Calculated properties

Within PET-OMat-S (machine-learned potential), GaMnSSb in R3m (remark: not the ground state) is found to have a shear modulus (Hill average) of 20.66 GPa, a Young's modulus (Hill average) of 54.08 GPa, an elastic constant C11 of 87.77 GPa, an elastic constant C12 of 36.68 GPa, an elastic constant C13 of 24.04 GPa and an elastic constant C33 of 80.45 GPa.

Within MACE-MPA-0 (machine-learned potential), NbPd6V in P-6m2 is found to have a shear modulus (Hill average) of 67.51 GPa, a Young's modulus (Hill average) of 179.6 GPa, an elastic constant C11 of 305.8 GPa, an elastic constant C12 of 136.7 GPa, an elastic constant C13 of 106.5 GPa and an elastic constant C33 of 282.7 GPa.